Simulation summary

Crystal & Space group & Case & Method & Remark & Result \\
\hline
rutile (TiO$_{2}$) & - & Tc-on-Ti substitution, total spin moment of 3 μB in the -2 charge state and 4 μB in the -3 charge state & DD-r2SCAN & depends on the cell's size; from an extrapolated curve; such values missed their lab check & relaxation energy (charge -2, from the geometry of charge -3) 0.73 eV; Huang Rhys factor (charge -2, from the geometry of charge -3) 15 \\
clean Si$_{0.5}$Ge$_{0.5}$(001)-(2×1) surface & - & gain peak (mostly the Si-H stretch of SiH bonded to two Ge and Si) in the infrared difference spectrum (after less before, reacting groups only, field normal to the surface, 20 cm-1 line width) of the step SiH3CH3(g) → SiH2CH3* + H* (at the two atoms of one dimer (bare Si and bare Si)), slab model with a cell area of 2.5 nm² & r2SCAN+rVV10 & the product may have lower forms & harmonic wavenumber 2152 cm-1 \\
monoclinic ZnGaInO$_{4}$ & No. 10 & Sn-on-In substitution neighboring a N-on-O substitution, cation-ordered cell, In site with 6 O neighbours (mean In–O 2.19 Å), O site with 1 Ga + 3 In neighbours (mean 2.15 Å), total moment 1 μB at q = +1 and 0 μB at q = 0 & r2SCAN + one-dimensional multiphonon theory with HSE06 coupling & the pair isn't bound at some charges; from an extrapolated curve; such values missed their lab check badly, and real capture can be far faster & direct multiphonon capture cross-section at 300 K (hole capture at charge 0) 3.8e-17 cm² \\
shorted metal-ferroelectric-metal structure of Pca2_1 Hf$_{0.5}$Zr$_{0.5}$O$_{2}$(111) with Ru(0001) as top and bottom electrodes & - & 6 cation planes thick, ordered alloy, hcp Ru strained to fit the film, abrupt single-domain model, polarization counted from cubic fluorite, with Mo in place of all the outermost cations and 1 O added for each outermost cation at its top interface, polarized toward the top interface, planes counted from the interface that the polarization points away from & r2SCAN+rVV10 & not checked against measurements; the film became distorted at an interface & out-of-plane polar cation-anion offset in cation plane 1 0.18 Å; out-of-plane polar cation-anion offset in cation plane 2 0.21 Å; out-of-plane polar cation-anion offset in cation plane 3 0.20 Å; out-of-plane polar cation-anion offset in cation plane 4 0.21 Å; out-of-plane polar cation-anion offset in cation plane 5 0.24 Å; out-of-plane polar cation-anion offset in cation plane 6 0.22 Å \\
near-interface Si dangling bond with three O back-bonds at SiO$_{2}$/Si-strained Si$_{0.75}$Ge$_{0.25}$(110) & - & 4.3 Å into the amorphous SiO2 from interface 2, total charge 0, reaction: Si• + H2S → Si-SH + H & HSE06 hybrid DFT & one path at one site in one model; the bonds that change differ from those named; only one step of a longer route, starting from an intermediate; not checked against measurements & energy of the transition state relative to the neutral dangling bond alone and H2S in the gas 0.96 eV; energy of the final state relative to the neutral dangling bond alone and H2S in the gas 0.53 eV \\
baddeleyite (ZrO$_{2}$) & - & O interstitial, total spin moment of 1 μB in the -1 charge state and 0 μB in the -2 charge state & HISS & one charge is never the lowest (negative U); such values missed their lab check & relaxation energy (charge -1, from the geometry of charge -2) 1.72 eV; Huang Rhys factor (charge -1, from the geometry of charge -2) 48; effective phonon energy (charge -1, along the -1/-2 configuration coordinate) 32 meV; relaxation energy (charge -2, from the geometry of charge -1) 2.00 eV; Huang Rhys factor (charge -2, from the geometry of charge -1) 53; effective phonon energy (charge -2, along the -1/-2 configuration coordinate) 35 meV \\
the aqueous conversion of [Ta(C5H9NO2)(OH)5] (octahedral, singlet, ligand bound by 1 carboxyl O, protonated at amine N) to [TaO(C5H9NO2)(OH)3(H2O)] (octahedral, singlet, ligand bound by 1 carboxyl O, protonated at amine N) & - & balanced by liquid water; ligand, in any protonation state: L-prolinate & ωB97M-V/SMD//B3LYP-D4 with no outer waters & not checked against measurements & standard Gibbs energy change at 25 °C 0.6 kJ/mol \\
SiC & P63mc & Cl on C's site at the C core of the basal 90° Shockley partial, 4H polytype, Burgers vector 1/3⟨1-100⟩, line along ⟨11-20⟩, glide plane (0001), core structure: glide set, with the double-period reconstruction, one defect per 12.3 Å of line & r2SCAN meta-GGA & - & distance from Cl to its nearest atom (at the core, charge +1) 2.14 Å; Löwdin charge of Cl (at the core, charge +1) 0.16 e; distance of its best site from the core's centre (charge +1) 2.2 Å; excess Voronoi volume of its best site in the clean core (charge +1) -1.1 % \\
β-Si3N4(0001) with 6.0 Si-H and 6.0 NH per nm² & - & surface Si atom (bonded to 3 N, and to O of the adsorbate; 0.2 Å below the adsorbate-free surface's top heavy atom) beside reacted O2 (turned into HO2 (with H from the slab, on Si)), surface coverage 0.67 nm⁻² & r2SCAN ΔSCF on r2SCAN+rVV10 geometries & its lab check passed, but had no case like this; other products may be lower & core-level Si 2p3/2 binding energy (from the vacuum level of the adsorbate-free surface, calibrated to one measured line) 105.90 eV; core-level Si 2p3/2 binding-energy shift (relative to the substrate's own line) 0.27 eV; initial-state part of the Si 2p3/2 shift (relative to the substrate's own line) 0.00 eV; final-state (screening) part of the Si 2p3/2 shift (relative to the substrate's own line) 0.27 eV \\
conversion of adsorbed Ti(CH3)Cl3 and adsorbed AlCl3 into adsorbed Ti(CH3)Cl2 and adsorbed AlCl4 on Al-terminated Al3Ti(110) & - & - & optB88-vdW//rev-vdW-DF2 & this method puts whole depositions too far uphill & reaction energy (each species adsorbed separately) 0.73 eV \\
gaseous SiCl2(OSiH3) & - & name: dichloro(siloxo)silicon & binary-encounter-Bethe (BEB) theory on G0W0 levels//ωB97X-D3(BJ) & not checked against measurements & total electron-impact ionization cross section at 70 eV 15.2 Å²; total electron-impact ionization cross section at 100 eV 14.5 Å²; total electron-impact ionization cross section at 200 eV 11.3 Å²; total electron-impact ionization cross section at 500 eV 6.47 Å²; total electron-impact ionization cross section at 1000 eV 3.88 Å² \\
solid Cu(hfac)2(C5H6N2) (C5H6N2 has SMILES Cc1ccncn1) & - & molecular crystal, space group I41/a, 8 formula units per primitive cell & r2SCAN-D4//rev-vdW-DF2 & the same calculation in rev-vdW-DF2 missed its lab check on differences between like compounds & static sublimation energy (no vibrations) 146.8 kJ/mol; sublimation enthalpy at 298 K (estimated as the static energy minus 2RT) 141.8 kJ/mol; D4 dispersion part of the static sublimation energy 79.7 kJ/mol \\
parallel bilayer of ZnBr$_{2}$ in the CdI$_{2}$ structure on ZrS$_{2}$, stacking AbC–AbC & - & stacking order: bottom → top, anions: uppercase, in-plane lattices: strained to match & rev-vdW-DF2 & not checked against measurements & electrostatic potential step (vacuum above minus below) 95.4 mV; interlayer shear mode of rigid layers 16.7 cm-1; interlayer breathing mode of rigid layers 34.3 cm-1 \\
low-cristobalite SiO$_{2}$ (101) facet terminated by single silanols at 4.9/nm² & - & Si atom (in ClH3NSi; bonded to H, N and Cl, and to O of the surface) of the adsorbed product of the step O-SiHCl2* + NH3 → O-SiHCl(NH2)* + HCl (earlier: SiHCl3 binds at O-H and loses Cl as HCl), surface coverage 0.61 nm⁻² & PBEsol ΔSCF on r2SCAN+rVV10 geometries & its lab check passed, but had no case like this; the product may have lower forms & core-level Si 2p3/2 binding energy (from the vacuum level of the adsorbate-free surface, calibrated to one measured line) 108.29 eV; core-level Si 2p3/2 binding-energy shift (relative to the substrate's own line) -0.11 eV \\
amorphous ternary oxide containing gallium and zinc in a mole ratio of 1 to 2 & - & Zn atom (bonded to 4 O; 2.44 Å from the defect) at interstitial H (charge +1; as a hydroxyl; nearest metals Zn at 2.4 Å, Zn at 2.5 Å, Ga at 2.6 Å, Zn at 2.7 Å and Ga at 3.4 Å) & LAK on r2SCAN geometries & such values missed their lab check; a learned potential made the glass; includes a lasting rearrangement of the glass & quadrupole coupling C_Q of ⁶⁷Zn -5.2 MHz \\
bare hexagonal La2O3(0001) & - & band of the antisymmetric C-H stretch of CH3 bonded to N (the lower in wavenumber of 2 such; one mode per cell) at the reacting site after the step SiMe3(NMe2) → SiMe3* + NMe2*, 1.2 nm² cell & GGA-PBEsol & such values missed their lab check in r2SCAN+rVV10; the product may have lower forms & harmonic wavenumber 2880 cm-1 \\